Calculations on the recoil ejection of Ga(OH) from the surface of OH/H-terminated GaAs(110) surface, with one OH atop every topmost Ga and one H atop every topmost As (Ga(OH) launched as a whole with 6.641 eV along the outward normal, its Ga having 3 bonds to surface As and lying 1.94 Å below the outermost atom, 1.35 nm² surface cell, T = 0 K, single trajectory) with r2SCAN molecular dynamics (remark: may be off, as the trajectory didn't conserve energy well) yield a perpendicular kinetic energy E⊥ of Ga(OH) at 13.3 fs of 6.07 eV, a perpendicular kinetic energy E⊥ of Ga(OH) at 28.3 fs of 4.90 eV, a perpendicular kinetic energy E⊥ of Ga(OH) at 44.8 fs of 3.66 eV, a perpendicular kinetic energy E⊥ of Ga(OH) at 62.8 fs of 2.58 eV, a perpendicular kinetic energy E⊥ of Ga(OH) at 86.8 fs of 1.56 eV and a perpendicular kinetic energy E⊥ of Ga(OH) at 118.3 fs of 0.73 eV.